First-principles data

compound	symmetry	system	functional	remark	result
TiWSeS	P3m1	-	PET-OMAD-S (machine-learned potential)	-	elastic tensor component C44 156.4 GPa; maximum zone-centre phonon frequency ω_max of the modelled cell 363.5 cm^-1
SnCsCl2Br perovskite	P4/mmm	-	PET-OMat-S (machine-learned potential)	-	elastic tensor component C44 4.62 GPa; maximum zone-centre phonon frequency ω_max of the modelled cell 68.47 cm^-1; Poisson's ratio (Hill) 0.310; polycrystalline P-wave velocity 3.025 km/s; polycrystalline shear wave velocity 1.587 km/s; Debye temperature derived from elastic moduli 157.9 K
tetragonal ordered Mg0.25Zn0.25Cd0.5O	P-4m2	1:1 superlattice	SevenNet-0 (machine-learned potential)	-	elastic tensor component C44 42.92 GPa; Poisson's ratio (Hill) 0.378; polycrystalline P-wave velocity 5.198 km/s; polycrystalline shear wave velocity 2.303 km/s; Debye temperature derived from elastic moduli 316.9 K
hexagonal VMgAs2	P6_3/mmc	-	PET-OMat-S (machine-learned potential)	-	elastic tensor component C44 54.41 GPa; Poisson's ratio (Hill) 0.278; polycrystalline P-wave velocity 4.938 km/s; polycrystalline shear wave velocity 2.739 km/s; Debye temperature derived from elastic moduli 346.5 K
rhombohedral AlLu2LaO6	R3	-	SevenNet-0 (machine-learned potential)	-	elastic tensor component C44 59.50 GPa; maximum zone-centre phonon frequency ω_max of the modelled cell 626.9 cm^-1; Poisson's ratio (Hill) 0.325; polycrystalline P-wave velocity 5.505 km/s; polycrystalline shear wave velocity 2.806 km/s; Debye temperature derived from elastic moduli 395.5 K
tetragonal ThGeTe	I4/mmm	-	SevenNet-0 (machine-learned potential)	-	elastic tensor component C44 30.73 GPa; maximum zone-centre phonon frequency ω_max of the modelled cell 156.5 cm^-1; Poisson's ratio (Hill) 0.329; polycrystalline P-wave velocity 3.555 km/s; polycrystalline shear wave velocity 1.793 km/s; Debye temperature derived from elastic moduli 198.4 K
rhombohedral AlLuYLaO6	R3	1:1 superlattice	SevenNet-0 (machine-learned potential)	-	elastic tensor component C44 57.32 GPa; maximum zone-centre phonon frequency ω_max of the modelled cell 606.0 cm^-1; Poisson's ratio (Hill) 0.328; polycrystalline P-wave velocity 5.854 km/s; polycrystalline shear wave velocity 2.960 km/s; Debye temperature derived from elastic moduli 413.9 K
trigonal CrVTiN3	P-3m1	-	PET-OMat-S (machine-learned potential)	-	elastic tensor component C44 156.8 GPa; maximum zone-centre phonon frequency ω_max of the modelled cell 594.4 cm^-1; Poisson's ratio (Hill) 0.278; polycrystalline P-wave velocity 8.652 km/s; polycrystalline shear wave velocity 4.798 km/s; Debye temperature derived from elastic moduli 763.7 K
rhombohedral CaBaNCl	R3m	-	PET-MAD-S 1.6+D3(BJ) (machine-learned potential)	-	elastic tensor component C44 30.93 GPa; maximum zone-centre phonon frequency ω_max of the modelled cell 405.1 cm^-1; Poisson's ratio (Hill) 0.257; polycrystalline P-wave velocity 4.689 km/s; polycrystalline shear wave velocity 2.680 km/s; Debye temperature derived from elastic moduli 313.5 K
tetragonal Cu2YSiGe	I4mm	-	SevenNet-l3i5 (machine-learned potential)	-	elastic tensor component C44 52.61 GPa; maximum zone-centre phonon frequency ω_max of the modelled cell 359.9 cm^-1; Poisson's ratio (Hill) 0.308; polycrystalline P-wave velocity 5.121 km/s; polycrystalline shear wave velocity 2.698 km/s; Debye temperature derived from elastic moduli 353.5 K
MnFeCo	I4mm	-	MEAM (force field)	-	elastic tensor component C44 75.75 GPa; maximum zone-centre phonon frequency ω_max of the modelled cell 246.7 cm^-1
tetragonal SnCsClI2	P4/mmm	-	PET-OMat-S (machine-learned potential)	-	elastic tensor component C44 5.43 GPa; Poisson's ratio (Hill) 0.303; polycrystalline P-wave velocity 2.681 km/s; polycrystalline shear wave velocity 1.426 km/s; Debye temperature derived from elastic moduli 133.4 K
trigonal VTaC	P3m1	-	SevenNet-0 (machine-learned potential)	-	elastic tensor component C44 63.78 GPa; maximum zone-centre phonon frequency ω_max of the modelled cell 542.4 cm^-1; Poisson's ratio (Hill) 0.327; polycrystalline P-wave velocity 5.381 km/s; polycrystalline shear wave velocity 2.726 km/s; Debye temperature derived from elastic moduli 388.4 K
Mg4ZnCdAs4	P-4m2	1 + 1 superlattice	PET-OMat-S (machine-learned potential)	-	elastic tensor component C44 32.21 GPa
hexagonal ordered W0.5Mo0.5S2	P-6m2	-	r2SCAN+rVV10	-	elastic tensor component C44 15.78 GPa; Poisson's ratio (Hill) 0.216
PbSnSSe	R3m	-	PET-OMat-S (machine-learned potential)	-	elastic tensor component C44 13.92 GPa; maximum zone-centre phonon frequency ω_max of the modelled cell 179.1 cm^-1
tetragonal Co2FeZn	P4/mmm	-	SevenNet-0 (machine-learned potential)	-	elastic tensor component C44 93.04 GPa; maximum zone-centre phonon frequency ω_max of the modelled cell 237.1 cm^-1
tetragonal Ni2PtPdFe4	P4/mmm	1:1 superlattice	PET-OMat-S (machine-learned potential)	-	elastic tensor component C44 112.3 GPa; Poisson's ratio (Hill) 0.274; polycrystalline P-wave velocity 5.098 km/s; polycrystalline shear wave velocity 2.843 km/s; Debye temperature derived from elastic moduli 405.4 K
tetragonal Cu2AgCo	I4/mmm	-	SevenNet-0 (machine-learned potential)	not the ground state; doubtful: it relaxed to a cell whose proportions differ from the given one's by over 8%	elastic tensor component C44 47.55 GPa; maximum zone-centre phonon frequency ω_max of the modelled cell 199.6 cm^-1
hexagonal YLaBr3Cl3	P-6	1:1 superlattice	MACE-MPA-0 (machine-learned potential)	-	elastic tensor component C44 26.19 GPa; maximum zone-centre phonon frequency ω_max of the modelled cell 230.3 cm^-1
tetragonal ordered InP0.5As0.5	P-4m2	-	BLYP	-	elastic tensor component C44 34.04 GPa; Poisson's ratio (Hill) 0.251; empirically predicted hardness H_V 3.973 GPa; polycrystalline P-wave velocity 4.111 km/s; polycrystalline shear wave velocity 2.370 km/s; Debye temperature derived from elastic moduli 252.9 K
tetragonal NiMnIn2	P4/mmm	-	PET-OMat-S (machine-learned potential)	-	elastic tensor component C44 52.26 GPa; maximum zone-centre phonon frequency ω_max of the modelled cell 190.9 cm^-1; Poisson's ratio (Hill) 0.303; polycrystalline P-wave velocity 3.755 km/s; polycrystalline shear wave velocity 1.998 km/s; Debye temperature derived from elastic moduli 260.6 K
rhombohedral MoSTe	R3m	-	PET-OMat-S+D3(BJ) (machine-learned potential)	-	elastic tensor component C44 14.15 GPa; Poisson's ratio (Hill) 0.285
trigonal LuYO3	P-3m1	2:2 superlattice	MACE-MPA-0 (machine-learned potential)	-	elastic tensor component C44 87.33 GPa; Poisson's ratio (Hill) 0.347; polycrystalline P-wave velocity 5.404 km/s; polycrystalline shear wave velocity 2.614 km/s; Debye temperature derived from elastic moduli 369.5 K
tetragonal Al2CuNi	P4/mmm	-	PET-OMat-S (machine-learned potential)	-	elastic tensor component C44 100.2 GPa; maximum zone-centre phonon frequency ω_max of the modelled cell 346.4 cm^-1; Poisson's ratio (Hill) 0.321; polycrystalline P-wave velocity 6.029 km/s; polycrystalline shear wave velocity 3.096 km/s; Debye temperature derived from elastic moduli 444.0 K
TaNbCN	P3m1	-	MACE-MPA-0 (machine-learned potential)	-	elastic tensor component C44 61.25 GPa; Poisson's ratio (Hill) 0.334; polycrystalline P-wave velocity 6.258 km/s; polycrystalline shear wave velocity 3.121 km/s; Debye temperature derived from elastic moduli 464.5 K
trigonal ordered Sn0.5Ge0.5S1.5Se0.5	P3m1	1:1 superlattice	PET-MAD-S 1.6+D3(BJ) (machine-learned potential)	-	elastic tensor component C44 9.36 GPa; maximum zone-centre phonon frequency ω_max of the modelled cell 382.2 cm^-1
tetragonal Al2AsBi	P-4m2	-	MACE-MPA-0 (machine-learned potential)	-	elastic tensor component C44 27.36 GPa; maximum zone-centre phonon frequency ω_max of the modelled cell 306.1 cm^-1; Poisson's ratio (Hill) 0.324; polycrystalline P-wave velocity 3.943 km/s; polycrystalline shear wave velocity 2.014 km/s; Debye temperature derived from elastic moduli 221.6 K
tetragonal tungsten digermanide (WGe2)	I4/mmm	-	SevenNet-0 (machine-learned potential)	-	elastic tensor component C44 34.57 GPa; Poisson's ratio (Hill) 0.375; polycrystalline P-wave velocity 4.386 km/s; polycrystalline shear wave velocity 1.962 km/s; Debye temperature derived from elastic moduli 264.2 K